Calculated properties

1. gaseous Hf(NMe2)3(NEtMe), name: tris(dimethylamido)(ethylmethylamido)hafnium: binary-encounter-Bethe (BEB) theory on G0W0 levels//ωB97X-D3(BJ) (remark: not checked against measurements) maximum of the total ionization cross section σ_ion(E) for electron collisions 43.8 Å², electron energy E_max at peak ionization cross section 72 eV
2. gaseous VO(OMe)3, name: trimethoxooxovanadium: binary-encounter-Bethe (BEB) theory on G0W0 levels//ωB97X-D3(BJ) (remark: not checked against measurements) maximum of the total ionization cross section σ_ion(E) for electron collisions 19.6 Å², electron energy E_max at peak ionization cross section 86 eV
3. gaseous AlH(tBu), name: (tert-butyl)hydridoaluminium: binary-encounter-Bethe (BEB) theory on G0W0 levels//ωB97X-D3(BJ) (remark: this method missed its lab check) maximum of the total ionization cross section σ_ion(E) for electron collisions 16.2 Å²
4. gaseous CrO2H(NMe2), name: (dimethylamido)hydridodioxochromium: binary-encounter-Bethe (BEB) theory on G0W0 levels//ωB97X-D3(BJ) (remark: not checked against measurements) maximum of the total ionization cross section σ_ion(E) for electron collisions 14.9 Å², electron energy E_max at peak ionization cross section 86 eV
5. gaseous SnMe(OMe)2, name: dimethoxo(methyl)tin: binary-encounter-Bethe (BEB) theory on Hartree-Fock orbitals with an ωB97M-V threshold (remark: this method missed its lab check) maximum of the total ionization cross section σ_ion(E) for electron collisions 15.1 Å²
6. gaseous 4-NCC6H4NH2, name: 4-aminobenzonitrile: binary-encounter-Bethe (BEB) theory on G0W0 levels//ωB97X-D3(BJ) (remark: this method missed its lab check) maximum of the total ionization cross section σ_ion(E) for electron collisions 18.9 Å²
7. gaseous LaCp2(SH), name: bis(cyclopentadienyl)(sulfanyl)lanthanum: binary-encounter-Bethe (BEB) theory on G0W0 levels//ωB97X-D3(BJ) (remark: not checked against measurements) maximum of the total ionization cross section σ_ion(E) for electron collisions 34.8 Å², electron energy E_max at peak ionization cross section 67 eV
8. gaseous PEt2, name: diethylphosphorus: binary-encounter-Bethe (BEB) theory on Hartree-Fock orbitals with an ωB97M-V threshold (remark: this method missed its lab check) maximum of the total ionization cross section σ_ion(E) for electron collisions 14.9 Å²
9. gaseous Ir(NH2)2, name: diamidoiridium: binary-encounter-Bethe (BEB) theory on G0W0 levels//ωB97X-D3(BJ) (remark: not checked against measurements) maximum of the total ionization cross section σ_ion(E) for electron collisions 13.6 Å², electron energy E_max at peak ionization cross section 70 eV
10. gaseous InH3, name: indium trihydride: binary-encounter-Bethe (BEB) theory on Hartree-Fock orbitals with an ωB97M-V threshold (remark: this method missed its lab check) maximum of the total ionization cross section σ_ion(E) for electron collisions 5.56 Å²
11. gaseous InBr3(PMe3), name: tribromo(trimethylphosphine)indium: binary-encounter-Bethe (BEB) theory on Hartree-Fock orbitals with an ωB97M-V threshold (remark: this method missed its lab check) maximum of the total ionization cross section σ_ion(E) for electron collisions 26.7 Å²
12. gaseous InMe2(OtBu), name: (tert-butoxo)dimethylindium: binary-encounter-Bethe (BEB) theory on Hartree-Fock orbitals with an ωB97M-V threshold (remark: this method missed its lab check) maximum of the total ionization cross section σ_ion(E) for electron collisions 22.1 Å²
13. gaseous CH2ClBr, name: bromochloromethane: binary-encounter-Bethe (BEB) theory on G0W0 levels//ωB97X-D3(BJ) (remark: this method missed its lab check) maximum of the total ionization cross section σ_ion(E) for electron collisions 10.4 Å²
14. gaseous SeH(NEtMe), name: (ethylmethylamido)hydridoselenium: binary-encounter-Bethe (BEB) theory on G0W0 levels//ωB97X-D3(BJ) (remark: this method missed its lab check) maximum of the total ionization cross section σ_ion(E) for electron collisions 16.2 Å²
15. gaseous SiCpH3, name: (cyclopentadienyl)silane: binary-encounter-Bethe (BEB) theory on G0W0 levels//ωB97X-D3(BJ) (remark: this method missed its lab check) maximum of the total ionization cross section σ_ion(E) for electron collisions 16.7 Å²
16. gaseous Al(OH)(Me-amd)2, name: bis(N,N'-dimethylacetamidinato)(hydroxo)aluminium: binary-encounter-Bethe (BEB) theory on G0W0 levels//ωB97X-D3(BJ) (remark: this method missed its lab check) maximum of the total ionization cross section σ_ion(E) for electron collisions 37.1 Å²
17. gaseous GeH2(OH), name: dihydrido(hydroxo)germanium: binary-encounter-Bethe (BEB) theory on Hartree-Fock orbitals with an ωB97M-V threshold (remark: this method missed its lab check) maximum of the total ionization cross section σ_ion(E) for electron collisions 5.87 Å²
18. gaseous Si(O)Me, name: methyloxosilicon: binary-encounter-Bethe (BEB) theory on Hartree-Fock orbitals with an ωB97M-V threshold (remark: this method missed its lab check) maximum of the total ionization cross section σ_ion(E) for electron collisions 7.27 Å²
19. gaseous TaO(OH)3, name: trihydroxooxotantalum: binary-encounter-Bethe (BEB) theory on G0W0 levels//ωB97X-D3(BJ) (remark: not checked against measurements) maximum of the total ionization cross section σ_ion(E) for electron collisions 12.0 Å², electron energy E_max at peak ionization cross section 91 eV
20. gaseous SeH, name: selenium monohydride: binary-encounter-Bethe (BEB) theory on G0W0 levels//ωB97X-D3(BJ) (remark: this method missed its lab check) maximum of the total ionization cross section σ_ion(E) for electron collisions 4.94 Å²
21. gaseous AlBr3(CO), name: tribromo(carbonyl)aluminium: binary-encounter-Bethe (BEB) theory on G0W0 levels//ωB97X-D3(BJ) (remark: this method missed its lab check) maximum of the total ionization cross section σ_ion(E) for electron collisions 18.0 Å²
22. gaseous Cr(CO)4(N2), name: tetracarbonyl(dinitrogen)chromium: binary-encounter-Bethe (BEB) theory on Hartree-Fock orbitals with an ωB97M-V threshold (remark: not checked against measurements; its ionization threshold is unsure) maximum of the total ionization cross section σ_ion(E) for electron collisions 16.4 Å², electron energy E_max at peak ionization cross section 100 eV
23. gaseous Si(NMe2)3(OMe), name: tris(dimethylamino)(methoxy)silane: binary-encounter-Bethe (BEB) theory on Hartree-Fock orbitals with an ωB97M-V threshold (remark: this method missed its lab check) maximum of the total ionization cross section σ_ion(E) for electron collisions 29.7 Å²
24. gaseous HfI3, name: hafnium triiodide: binary-encounter-Bethe (BEB) theory on G0W0 levels//ωB97X-D3(BJ) (remark: not checked against measurements) maximum of the total ionization cross section σ_ion(E) for electron collisions 21.3 Å², electron energy E_max at peak ionization cross section 54 eV
25. gaseous ZnCpCl, name: chloro(cyclopentadienyl)zinc: binary-encounter-Bethe (BEB) theory on Hartree-Fock orbitals with an ωB97M-V threshold (remark: this method missed its lab check) maximum of the total ionization cross section σ_ion(E) for electron collisions 15.8 Å²
26. gaseous Co(CO)(NO)(NMe3), name: carbonyl(nitrosyl)(trimethylamine)cobalt: binary-encounter-Bethe (BEB) theory on Hartree-Fock orbitals with an ωB97M-V threshold (remark: not checked against measurements; its ionization threshold is unsure; spin-contaminated) maximum of the total ionization cross section σ_ion(E) for electron collisions 17.8 Å², electron energy E_max at peak ionization cross section 95 eV
27. gaseous GeClBr2, name: dibromochlorogermyl radical: binary-encounter-Bethe (BEB) theory on Hartree-Fock orbitals with an ωB97M-V threshold (remark: this method missed its lab check) maximum of the total ionization cross section σ_ion(E) for electron collisions 13.7 Å²
28. gaseous BH2(NEtMe), name: (ethylmethylamino)borane: binary-encounter-Bethe (BEB) theory on G0W0 levels//ωB97X-D3(BJ) (remark: this method missed its lab check) maximum of the total ionization cross section σ_ion(E) for electron collisions 13.7 Å²
29. gaseous Hf(allyl)(NMe2)3, name: (allyl)tris(dimethylamido)hafnium: binary-encounter-Bethe (BEB) theory on Hartree-Fock orbitals with an ωB97M-V threshold (remark: not checked against measurements) maximum of the total ionization cross section σ_ion(E) for electron collisions 35.1 Å², electron energy E_max at peak ionization cross section 74 eV
30. gaseous Nb(OH), name: hydroxoniobium: binary-encounter-Bethe (BEB) theory on G0W0 levels//ωB97X-D3(BJ) (remark: not checked against measurements) maximum of the total ionization cross section σ_ion(E) for electron collisions 9.32 Å², electron energy E_max at peak ionization cross section 62 eV
31. gaseous SiF2Br, name: bromodifluorosilyl radical: binary-encounter-Bethe (BEB) theory on Hartree-Fock orbitals with an ωB97M-V threshold (remark: this method missed its lab check) maximum of the total ionization cross section σ_ion(E) for electron collisions 7.79 Å²
32. gaseous BBr3(PMe3), name: tribromo(trimethylphosphine)boron: binary-encounter-Bethe (BEB) theory on Hartree-Fock orbitals with an ωB97M-V threshold (remark: this method missed its lab check) maximum of the total ionization cross section σ_ion(E) for electron collisions 25.4 Å²